| compound | system | method | result |
|---|---|---|---|
| wurtzite AlN alloyed with In at 25% of the cation sites | σ = 0, Al36In12N48 SQS (one configuration), lowest path found for P reversal of 48 f.u., no constraint on the path | r²SCAN+rVV10 | volume per cation site (at the transition state) 23.39 Å³; c/a ratio (at the transition state) 1.614; calculated band gap (at the transition state) 2.62 eV |
| wurtzite AlN with Zn on 25% of the cation sites and Hf on 25% of the cation sites | stress-free, one quasi-random Al24Zn12Hf12N48 cell | r²SCAN+rVV10 | volume per cation site 23.51 Å³; c/a ratio 1.543; mean internal parameter u 0.3924 |
| antipolar orthorhombic Pbca ZrO2 with an aluminum cation fraction of 6.25% and a compensating oxygen-vacancy concentration of 1.56% of O sites | Zr30Al2O63 SQS supercell, one configuration, matched to the polar phase's (001) plane at 0% biaxial strain, own lowest-energy orientation | r²SCAN+rVV10 | volume per cation site 33.27 Å³; mean in-plane stress (positive if tensile) -0.2 GPa |
| magnesium-doped ZrO2 in the polar Pca2_1 phase, Mg on 3.12% of cation sites with compensating V_O on 1.56% of O sites | (111)-oriented film at -3% epitaxial strain, biaxial, one Zr31MgO63 special quasirandom structure, uniform switching through the Pbcm phase, oxygen ions passing through the cation planes | r²SCAN+rVV10 | volume per cation site (at the transition state) 32.26 Å³; calculated band gap (at the transition state) 3.85 eV |